r2SCAN with semicore states run on amorphous In-Ga-Zn oxide (In:Ga:Zn = 10:1:1), O atom (bonded to 3 In at 2.10 to 2.15 Å) (the higher in coupling of 2 such), defect-free, quenched sample 2 (remark: such values missed their lab check; a learned potential made the glass) finished: quadrupole coupling C_Q of ¹⁷O = 4.90 MHz
r2SCAN+rVV10 run on pseudomorphic Al film on W(100) (remark: this method missed its lab check on wetting; the slab's magnetism may be an artefact) finished: energy per atom to add monolayer 1 from the unstrained bulk metal (negative if it wets) = -2.03 eV, energy per atom to add monolayer 2 from the unstrained bulk metal = 0.13 eV, energy per atom to add monolayer 3 from the unstrained bulk metal = -0.27 eV, change in surface energy from the first monolayer, against the bulk metal = -3.25 J/m², binding energy per atom of the first monolayer against free atoms (positive if bound) = 5.77 eV, energy per atom to bury the first monolayer under the substrate's top layer = 2.53 eV
PBEsol ΔSCF on r2SCAN+rVV10 geometries run on hydroxylated monoclinic HfO2(001), with 7.6 bridging OH per nm², C atom (in C3H9Si; bonded to 3 H and Si; one of 3 alike) of the adsorbed product of the step O-H* + SiMe3(NMe2) → O-SiMe3* + HNMe2, coverage 0.95 per nm² (remark: not checked against measurements; the product may have lower forms) finished: core-level C 1s binding-energy shift (relative to C bonded to 3 H and Si in gaseous SiMe3(NMe2)) = -0.78 eV
optB88-vdW//rev-vdW-DF2 run on conversion of adsorbed CH3C(CH2)NC and adsorbed oxygen into adsorbed CH3C(CH)NC and adsorbed OH on Ni(111) (remark: not checked against measurements) finished: reaction energy (each species adsorbed separately) = 0.15 eV
ωB97M-V/C-PCM//B3LYP-D4 run on oxidation of Ge(GeH3)(SiH3)(OH)–SiH3 (SiGe model cluster) at the Ge–Si bond by CH3COOOH(aq), stepwise oxidative pathway, 1 M etchant, 3 added explicit waters (remark: this method missed its lab check; the change with temperature is unreliable; ωB97M-V's barriers for Ge and SiGe are far above those from measured etch rates) finished: log10 of the Eyring rate per bond in s⁻¹ (80 °C, 1 mol/L of etchant) = -4.0
TASK run on Hf2=O• dangling bond near the a-HfO2/1L WSe2 interface, 1.2 Å deep in a-HfO2, measured from interface 2 (remark: one site in one model; shallow levels aren't counted) finished: stable charge across the gap of monolayer WSe2 = -1 e
DFT-PBEsol run on boron-doped wurtzite AlN (16.7% of cation sites), biaxially strained (+3%) (0001) film, single Al40B8N48 SQS, coherent polarization reversal through the layered hexagonal phase finished: spontaneous polarization (half the charge switched along c) = 129.6 μC/cm²
DFT (r2SCAN) run on amorphous In-Ga-Zn oxide (In:Ga:Zn = 1:1:2), In atom (bonded to 6 O at 2.12 to 2.50 Å), defect-free, quenched sample 4 (remark: such values missed their lab check, which had only other elements; a learned potential made the glass) finished: quadrupole coupling C_Q of ¹¹⁵In = 140 MHz, field-gradient asymmetry η = 0.50
scalar-relativistic ωB97M-V run on isolated system of one neutral boron atom and one neutral selenium atom, lowest-energy electronic solution found, classical scattering integral over the repulsive part of the pair potential, energy as E_CM (remark: not checked against measurements) finished: momentum-transfer cross section (at 100 eV) = 2.24 Å², momentum-transfer cross section (at 300 eV) = 1.19 Å², momentum-transfer cross section (at 1000 eV) = 0.533 Å², momentum-transfer cross section (at 3000 eV) = 0.213 Å²
RPBE//rev-vdW-DF2 run on reaction Sc(Me-amd)3(g) + 3 Al(C2H5)3(g) → Al3Sc(s) + 3 CH3CHNCH3(g) + 9 C2H4(g) + 3 HCN(g) + 6 H2(g), Me-amd: N,N'-dimethylacetamidinate (remark: this method missed its lab check, putting depositions too far uphill) finished: electronic reaction energy = 13.33 eV, reaction free energy with each gas at 1 bar (200 °C) = 0.43 eV, reaction free energy with each gas at 1 bar (300 °C) = -1.84 eV, reaction free energy with each gas at 1 bar (400 °C) = -4.09 eV
B2GP-PLYP-D3(BJ)//ωB97X-D3(BJ) run on formation of the SiCl⁺/H⁻ ion pair in electron collisions with free SiHCl molecules (remark: not checked against measurements) finished: thermochemical threshold energy at 0 K = 9.77 eV
DFT (r2SCAN) run on a-InGaZnO4 obtained at a quenching rate of 3 K ps⁻¹, O atom (bonded to 2 In and 1 Ga; 3.33 Å from the defect) at interstitial H (charge +1; as a hydroxyl; nearest metals Zn at 2.4 Å, Zn at 2.5 Å, In at 2.6 Å, In at 2.8 Å and Ga at 3.3 Å) (remark: not checked against measurements; a learned potential made the glass; without the cell's charged background, about 0.2 eV higher per unit of positive charge; with the core hole its sign may differ) finished: initial-state O 1s binding-energy shift (relative to its element's mean in the defect-free film) = 0.30 eV, initial-state O 1s binding-energy shift (relative to the same atom without the defect) = 0.25 eV
r2SCAN+rVV10 run on iridium (111) surface, bare before adsorption, with 7.9 × 10¹⁴ N atoms/cm² adsorbed, removal of one surface atom as Ir(g), surface unit cell of 0.76 nm² (remark: not checked against measurements; an upper bound) finished: removal energy (at the easiest site found, with any ligands taken from the surface) = 8.52 eV
scalar-relativistic r2SCAN run on isolated system of one neutral germanium atom and one neutral niobium atom, lowest state identified, spin-unrestricted SCF finished: expectation value of S² (2.2 Å apart) = 4.03
DFT (r2SCAN) run on Fd-3m Si_(1−x)Al_x with x = 1.56% (7.7×10²⁰ substitutional Al atoms per cm³), periodically doped with neutral impurities, r2SCAN cell parameters from before doping finished: mean linear lattice strain if the cell were freed = 0.140 %, linear lattice strain per dopant density = 1.80 Å³
DFT (r2SCAN) run on Ag in Fm-3m, Cu substitutional (remark: the same calculation in PBEsol missed its lab check) finished: isotropic principal value of the elastic dipole (positive if it expands the crystal) = -3.4 eV